Simulation summary

## GdCo2Si2 (P4/mmm), at the lattice parameters of GdIr2Si2
PBEsol+U results
net magnetic moment μ: 0.12 μB per atom

## MgMn3SeTe3 (C2), on the lattice of MgMn3STe3
HISS results
remark: doubtful
net magnetic moment μ: 0.00 μB per atom

## Ca2CoNi2 (C2/m)
PBEsol+SOC results
remark: not the ground state
net magnetic moment μ: 0.00 μB per atom

## CoMnB (Fmmm)
r2SCAN+rVV10 results
net magnetic moment μ: 1.04 μB per atom

## TiVSeTe3 (P3m1)
HISS results
net magnetic moment μ: 0.17 μB per atom

## MnGa (P213)
DFT-LDA results
net magnetic moment μ: 1.49 μB per atom

## BiFeB2O6 (R-3), at the lattice parameters of YFeB2O6
PBEsol+U results
net magnetic moment μ: 0.50 μB per atom

## Ti3MnFe2 (P4/mmm)
r2SCAN+SOC results
net magnetic moment μ: 0.10 μB per atom

## MnCr2CuN (P4/mmm)
GGA-PBEsol results
net magnetic moment μ: 0.16 μB per atom

## NiAlF6 (C2/m)
r2SCAN+rVV10 results
net magnetic moment μ: 0.12 μB per atom

## Ni2InF8 (C2/m)
PBEsol+SOC results
remark: not the ground state
net magnetic moment μ: 0.29 μB per atom

## ilmenite-type MnIrO3
HSE results
remark: not the ground state
net magnetic moment μ: 0.00 μB per atom

## CaAuMnSi2 (I-4m2)
HSE results
net magnetic moment μ: 0.84 μB per atom

## Heusler GdPd2In, +1% isotropic strain within the (001) plane
optB88-vdW+U results
net magnetic moment μ: 1.81 μB per atom

## 2H-VS2
GGA-PBEsol results
net magnetic moment μ: 0.24 μB per atom

## VPt3 (Pm-3m)
WC results
net magnetic moment μ: 0.33 μB per atom
experimental value: saturation moment per atom 0.0253 μB (Cu3Au type, atomically ordered)

## MnNi5P (P4/mmm)
AM05 results
net magnetic moment μ: 0.60 μB per atom

## Gd3AlC (Pm-3m)
HSE results
net magnetic moment μ: 4.24 μB per atom

## tetragonal SrRuO3 (I4/mcm), uniaxial strain ε = +2% along [001]
r2SCAN+SOC results
net magnetic moment μ: 0.40 μB per atom
experimental value: unstrained SrRuO3 (perovskite): saturation moment per atom 0.32 μB (approximate, ground state)

## Heusler MnCo2Ti
PBEsol+SOC results
net magnetic moment μ: 1.24 μB per atom

## L12 Mn3Ge (Pm-3m), +1% biaxial strain in the (001) plane
mBEEF results
remark: doubtful: the cells may be in different spin or electronic states, so their differences needn't come from the stated change
net magnetic moment μ: 1.77 μB per atom
experimental value: unstrained Mn3Ge (D0_22, I4/mmm): saturation moment per atom 0.23 μB (298 K, composition Mn3.4Ge)

## MnO (Cmc21)
DFT-LDA results
net magnetic moment μ: 0.00 μB per atom

## Sc2Co2MnFeGe4 (C222)
HSE results
remark: not the ground state
net magnetic moment μ: 1.02 μB per atom

## NaFeO6Br (P312), at the lattice parameters of NaFeO6I
LDA+U results
net magnetic moment μ: 0.22 μB per atom